First-principles data

At the DFT-r2SCAN level, vacancy-assisted cadmium migration in Zr (P6_3/mmc) (on Zr's site, paired with a vacancy of Zr) shows a local magnetic moment on Cd in the most stable configuration of 0 μB, a ΔV_rel (ground state) of -13.5 Å³ and a shortest Cd-Zr distance in the lowest-energy state of 3.14 angstrom.

At the DFT-r2SCAN level, Cd migration by the vacancy mechanism in Ti5Si3 (P63/mcm) (on Ti's site, paired with a vacancy of Ti) shows a local magnetic moment on Cd in the transition state of 0 μB, a relaxation volume ΔV_rel at the transition state of 6.5 Å³, a d_min(Cd-Si) at the TS of 2.58 angstrom and a d_min(Cd-Ti) at the TS of 2.81 angstrom.